Simulation summary

crystal & case & functional & remark & result \\
\hline
hydroxylated α-Al2O3(0001) slab carrying 15.3 bridging OH groups per square nanometer of surface & Al atom (in C6H14AlO2; bonded to 2 O, and to 3 O of the surface) of the adsorbed product of the step O-H* + Al(OiPr)3 → O-Al(OiPr)2* + iPrOH, surface concentration Γ = 0.73 nm⁻² & PBEsol ΔSCF on r2SCAN+rVV10 geometries & its lab check passed, but had no case like this; its calibration, in a metal, may not carry over; the product may have lower forms & BE(Al 2p3/2) relative to E_vac of the surface prior to adsorption (single-line experimental calibration) 77.70 eV \\
clean Al(111) & surface Al atom (bonded to 6 Al, and to Cl and W of the adsorbate; 0.4 Å above the adsorbate-free surface's top heavy atom; one of 2 alike) beside intact adsorbed WCl5, surface concentration Γ = 0.91 nm⁻² & PBEsol ΔSCF on r2SCAN+rVV10 geometries & its lab check passed, but had no case like this; may be in another magnetic state & BE(Al 2p3/2) relative to the Fermi edge with single-line experimental calibration 72.82 eV; XPS chemical shift of Al 2p3/2 from the substrate component 0.17 eV \\